DFT-PBEsol run on ordered AlP0.75Sb0.25 in Amm2, orthorhombic, uniaxial ε_[100] = -3.6%, ε⊥ = 0 finished: strain energy = 12.75 meV/atom, uniaxial stress σ (positive in tension) = -5.072 GPa
DFT-PBEsol run on Zr3NbN4 in Pmm2, orthorhombic finished: density of states N(E) averaged over approximately EF ± 0.2 eV = 0.372 states/eV per atom
DFT-PBEsol run on La3C2 in P-3m1, trigonal finished: electron-phonon resistivity at 300 K = 130 μΩ·cm
DFT-PBEsol run on SrPtZnAl2 in I4mm finished: mean atomic volume = 20 Å³/atom
DFT-r2SCAN run on SrRu2Ge2 in I4/mmm, tetragonal finished: mean atomic volume = 19 Å³/atom
DFT-r2SCAN run on TlCuHfSe3 in Cmcm, orthorhombic finished: formation energy = -1.0 eV per atom
DFT-PBEsol run on K3LuNb2O8 in P-3m1, trigonal finished: isotropic shear modulus μ (Hill approximation) = 24.15 GPa, E_Hill = 61.30 GPa, single-crystal elastic constant C11 = 98.12 GPa, single-crystal elastic constant C12 = 28.30 GPa, single-crystal elastic constant C13 = 13.00 GPa
rVV10 run on LaCl2I in R-3m, rhombohedral finished: K0 = 30 GPa
SevenNet-l3i5 (machine-learned potential) run on La2Ni4AsPN2 in Amm2 finished: isotropic shear modulus μ (Hill approximation) = 52.97 GPa, E_Hill = 141.9 GPa, max. Γ phonon freq. (computed cell) = 453.2 1/cm, energy of mixing ΔE_mix (reference states: LaNi2AsN and LaNi2PN, both in space group Cmcm) = -7.404 meV/atom, Voigt-Reuss-Hill Poisson ratio ν_VRH = 0.340, vL (polycrystal) = 5.381 km/s
DFT-HSE06 run on SrZn2F6 in P-31m, trigonal finished: length of lattice vector a = 5.349 angstrom, unit-cell edge length c = 5.219 angstrom, calculated density = 4.268 g/cm3, average distance from each atom to its closest neighbor = 2.086 angstrom, mean Zn–neighbor distance (6 nearest neighbors) = 2.040 angstrom
DFT-r2SCAN run on Al3InS4Se2 in Cm, monoclinic finished: low-frequency dielectric constant = 7
DFT-r2SCAN run on Al5Si in Cmmm finished: λep = 0.622, electronic mean free path at room temperature = 13.49 nm